* B₆N₅P (Cm, monoclinic), biaxially strained by -1.2% in the (001) plane: MACE-MPA-0 (machine-learned potential) energy relative to the unstrained cell 3.442 meV/atom, mean in-plane stress, positive in tension -6.673 GPa